With r2SCAN+SOC, we obtain for Mn4CoPt15 (P4/mmm) a Co orbital magnetic moment (spin quantization axis along c) of 0.064 μ_B and a Co orbital moment for magnetization along the a axis of 0.070 μ_B.
With r2SCAN+SOC, we obtain for Zr₃MnIr₂ (P4/mmm) a magnetic anisotropy constant K of -0.14 MJ/m³ and a MAE of -0.098 meV per magnetic atom.
Calculations on the Va_{O}–Ge_{Ga} pair in β-Ga₂O₃ (C2/m) with HSE (remark: Ge_Ga–v_O(+3) is lower with its parts further apart) yield a binding energy Eb (positive if bound) for Ge_{Ga}[+1] + Va_{O}[+2] → (Ge_{Ga}-Va_{O})[+3] of -0.78 eV.
Calculations on the point defect Sb_{Te} in TeSe₂ (R3̄m) with HSE (remark: further charges may be stable) yield a charge-state transition level (+1/−1) referenced to the VBM of 0.29 eV and a charge-state transition level (+1/−1) under the CBM of 0.12 eV.
With r2SCAN+rVV10, we obtain for Ba₆PdP₂ (C2/m) an electric field gradient Vzz at P of 0.84 ×10²¹ V/m² and a η of the EFG at P of 0.08.
With r2SCAN+rVV10, we obtain for the 193Ir Mössbauer effect in La₄RhIrSe₂ (P2/m) a quadrupole splitting (QS) at the Ir site of -1.92 mm/s, an electric field gradient Vzz at Ir of -12.4 ×10²¹ V/m² and a η of the EFG at Ir of 0.21.
Calculations on Fe10GaAl5 (I422) with r2SCAN+SOC yield a magnetic anisotropy constant K of 0.22 MJ/m³, a MAE of 0.028 meV per magnetic atom, a magnetocrystalline anisotropy field μ₀H_A of 0.40 T, a hardness parameter κ of 0.38 and a theoretical maximum energy product of 315 kJ/m³.
Calculations on AgInTeS (Cc) with GW (G0W0 from r2SCAN) yield a calculated band gap Eg of 1.32 eV.